PET-MAD-S 1.6+D3(BJ) (machine-learned potential) predicts that CsKLi4AsP (space group Pmm2) has a V/N of 23.6 Å³ per atom.